Formula  Symmetry  Case  Functional  Remark  Result
GaP  -  Ge migration by the vacancy mechanism, zinc-blende, on Ga's site, paired with a vacancy of Ga, charge -2  RPA+ on HSE06's orbitals  this method missed its lab check  migration barrier in all three dimensions 2.41 eV
ZrO2  -  S migration by the vacancy mechanism, monoclinic, on O's site, paired with a vacancy of O, charge +2  r²SCAN  this method missed its lab check  E$_{m}$ in the (1 0 0) plane 2.34 eV
bulk 2H-molybdenum disulphide  P6$_{3}$/mmc  H hopping between interstitial positions, +1 charge state  HSE06  -  E$_{m}$ in the (0 0 1) plane 0.28 eV
anatase titanium dioxide  -  N hopping between interstitial positions, +3 charge state  r²SCAN  this method missed its lab check  migration barrier in all three dimensions 1.64 eV
corundum aluminum oxide  R$\bar{3}$c  Ge hopping between interstitial positions, +4 charge state  r²SCAN  -  energy barrier for three-dimensional migration 3.48 eV
SnO2  -  Ca migration by the interstitial mechanism, rutile, charge +2  RPA+ on r²SCAN's orbitals  this method missed its lab check  activation energy for migration along [0 0 1] 0.26 eV
zinc-blende boron nitride  -  Mo hopping between interstitial positions, +2 charge state  CCSD(T) embedded in RPA+  this method missed its lab check  migration barrier in all three dimensions 1.68 eV
CdTe  -  Na migration by the interstitial mechanism, zinc-blende, charge +1  RPA+ on r²SCAN's orbitals  this method missed its lab check  migration barrier in all three dimensions 0.58 eV